First-principles data

| compound | space group | system | method | remark | substitution energy E_sub [eV] |
|---|---|---|---|---|---|
| SnGe₃Si₈ | P3m1, trigonal | silicon-site phosphorus (P_{Si}) (site 4 of 8), substitution level 1/24 | PET-OMat-S (machine-learned potential) | - | 0.30 |
| ordered InP₀.₄As₀.₆ | Cm, monoclinic | phosphorus-site selenium (Se_{P}) (site 2 of 2), substitution level 1/6 | PBEsol | doubtful | -0.14 |
| ordered GaP₀.₅As₀.₅ | P3m1, trigonal | phosphorus-site sulfur (S_{P}), substitution level 1/9 | PBE | doubtful | 0.29 |
| MgZn₅S₃Te₃ | Pm, monoclinic | zinc-site gallium (Ga_{Zn}) (site 2 of 5), substitution level 1/10 | PBE+D3(BJ) | doubtful: it includes the strain energy of another functional's geometry | 1.15 |
| TiSnS₂Se₂ | P3m1, trigonal | titanium-site tantalum (Ta_{Ti}), substitution level 1/4 | PBE | doubtful: it includes the strain energy of another functional's geometry | 0.82 |
| rutile RhO₂ | - | rhodium-site indium (In_{Rh}), substitution level 1/8 | PBE | - | -0.42 |
| VTiSi₂ | Cmmm, orthorhombic | vanadium-site yttrium (Y_{V}), substitution level 1/8 | r²SCAN | - | -0.13 |
| ilmenite-type ZnGeO3 | R-3 | In substituting for Ge, 1 in 8 | PW91 | doubtful: it includes the strain energy of another functional's geometry | 2.40 |
| Cu | - | silver substitutional (Ag_{Cu}), substitution level 1/27 | r²SCAN | doubtful: it includes the strain energy of another functional's geometry | 0.55 |
| ThTc₂Si₂ | I4/mmm, tetragonal | thorium-site strontium (Sr_{Th}), 1 in every 5, with +1.6% equibiaxial strain parallel to (001) in the ordered crystal's frame | PBEsol | - | 1.73 |
| ordered NbWS₀.₅Se₃.₅ | Pm, monoclinic | selenium-site bromine (Br_{Se}) (site 7 of 7), substitution level 1/14 | optB88-vdW | doubtful: it includes the strain energy of another functional's geometry | -0.87 |
| spinel CdIn2O4 | Fd-3m | Pb substituting for In, 1 in 8 | PET-OMat-S (machine-learned potential) | - | 2.06 |